Computed values

| Compound | Space group | Case | Method | Result |
|---|---|---|---|---|
| Zr₆MnTe₂ | P-62m, #189 | - | r²SCAN+rVV10 | magnetic moment 0.3 μB/atom |
| Ag₄CuI₄Br | P2₁, #4 | - | DD-r²SCANH with spin-orbit coupling | excess of the least direct gap over the band gap by DD-r2SCANH 0.00 eV |
| Na2Te | Fm-3m | - | a thermal average over PBEsol's bands (fitted to HSE06's, with spin-orbit coupling) | holes' conductivity mass on HSE06's bands 1.659 mₑ |
| ZnBe₄Se₅ | Imm2, #44 | - | r2SCAN meta-GGA | magnetic moment 0.0 μB/atom |
| Nb3GaB5 | P-62m | - | r²SCAN, for the best-conducting or the mean polarisation | energy of the lowest plasmon for the best-conducting or the mean polarisation 22.58 eV |
| Sr₄Pt₄GeP₃ | R3, #146 | - | r2SCAN meta-GGA | magnetic moment 0.0 μB/atom |
| KPd2Si2 | I4/mmm | wavelength: 633, thickness: 10 | DFT (PBE) | chroma C* 13; share of sunlight that a flat surface absorbs 37 %; share of daylight that a film 10 nm thick passes 46 %; width of the hyperbolic range of photon energy 0.00 eV |
| Cu₃O₄ | Pm-3n, #223 | - | r²SCAN+rVV10 | volume 10 Å³/atom |
| Rb₂CuRhCl₆ | P-3m1, #164 | - | HSE06 hybrid DFT | computed band gap 1.8 eV |
| Y₃AlBr₃ | Pm-3m, #221 | - | r2SCAN meta-GGA | formation energy -1.4 eV/atom |
| RbK2InP2 | Ibam | temperature: 300 | r²SCAN+rVV10 | lattice thermal conductivity in its best direction at 300 K by the Boltzmann equation in r2SCAN 0.86 W/(m K); lattice thermal conductivity in its worst direction at 300 K by the Boltzmann equation in r2SCAN 0.76 W/(m K); ratio of the best direction's lattice thermal conductivity to the worst's at 300 K by the Boltzmann equation in r2SCAN 1.13; mean lattice thermal conductivity with one isotope of each element at 300 K by the Boltzmann equation in r2SCAN 0.80 W/(m K); mean width of the phonons, as a share of their frequency, in r2SCAN with dispersion forces at 300 K 4.8 %; share of the lattice thermal conductivity that is tunnelling between modes in r2SCAN with dispersion forces at 300 K 19 % |
| Lu₅Ir₃ | P6₃/mcm, #193 | - | r²SCAN+rVV10, from the Fermi surface | mean plasma frequency 2.45 eV |